Simulation summary

compound & functional & remark & result \\
\hline
transformation of surface-bound Ti(NH$_2$)Br$_4$ into surface-bound Ti(HBr)(NH)Br$_3$ on the nitrogen/titanium-terminated (100) face of TiN & r2SCAN+rVV10//rev-vdW-DF2 & the same calculation in rev-vdW-DF2 missed its lab check & activation barrier from the adsorbed reactant 1.45 eV \\
SiHCl$_3$(ads) → SiHCl$_2$(ads) + Cl(ads) on the Ru(0001) surface & RPBE//rev-vdW-DF2 & it probably has a faster way to split; the saddle is mainly another motion than the bond's breaking; further bonds break past the saddle; the reactant is unbound in this method, so this means little & activation barrier from the adsorbed reactant 0.26 eV \\
the reaction MoH2Cp2* → MoHCp2* + H* on Mo(111) & optB88-vdW//rev-vdW-DF2 & the same calculation in rev-vdW-DF2 missed its lab check; it probably has a faster way to split & activation barrier from the adsorbed reactant 0.13 eV; energy of the transition state relative to the gas-phase reactant -3.41 eV \\
the reaction CH3CH2NHCH3* → CH3CHNHCH3* + H* on Ni-terminated δ-Ni2Si(100) (axes b < a < c) & rev-vdW-DF2 & this method missed its lab check & activation barrier from the adsorbed reactant 1.09 eV; energy of the transition state relative to the gas-phase reactant -0.47 eV \\
the reaction IrH(PF3)* → IrH* + PF3* on Ir(111) & optB88-vdW//rev-vdW-DF2 & the same calculation in rev-vdW-DF2 missed its lab check; an earlier saddle may be higher & activation barrier from the adsorbed reactant 0.72 eV \\
decomposition of Mo(PF$_3$)$_2$* to Mo(PF$_3$)* + PF$_3$* on the Si-terminated (10$\bar{1}$1) facet of hexagonal-phase MoSi$_2$ & r2SCAN+rVV10//rev-vdW-DF2 & the same calculation in rev-vdW-DF2 missed its lab check; only an estimate, as no saddle converged & activation barrier from the adsorbed reactant 1.55 eV \\
SiHN(CH$_3$)$_2$* → N(CH$_3$)$_2$* + SiH* on Si-terminated NiSi$_2$(111) & r2SCAN+rVV10//rev-vdW-DF2 & the same calculation in rev-vdW-DF2 missed its lab check & activation barrier from the adsorbed reactant 0.54 eV \\
the reaction Al(N(CH3)2)Cl* → AlCl* + N(CH3)2* on Al/Ni-terminated NiAl(110) & optB88-vdW//rev-vdW-DF2 & the same calculation in rev-vdW-DF2 missed its lab check & activation barrier from the adsorbed reactant 1.05 eV \\